DFT results

compound & case & method & remark & ¹⁷O quadrupolar coupling constant C_Q [MHz] \\
\hline
reduced-density amorphous InGaZnO4 (ρ = 5.24 g cm⁻³) & O atom (bonded to 2 In, 1 Ga and 1 Zn at 1.93 to 2.39 Å), defect-free, quenched sample 1 & HSE06 on r2SCAN geometries & such values missed their lab check; a learned potential made the glass & 2.82 \\